Formula, System, Method, Remark, Free-electron-to-donor ratio n/N_D
"3C-SiC:N (F-43m, 1.56% of C sites, [N] = 7.6×10²⁰ cm⁻³)", "regularly spaced neutral dopants, constrained to the pristine r2SCAN cell, no SO coupling", LAK on r2SCAN geometries, not checked against measurements, 1